Calculated properties

[OFR2] CaGa2SiPN3 (space group Cm, no. 8) (remark: doubtful: the cell and its end members may not have kept one structure): E_mix (ref. CaGa2SiN4 and CaGa2SiP4, both I-42m) = 92.31 meV per atom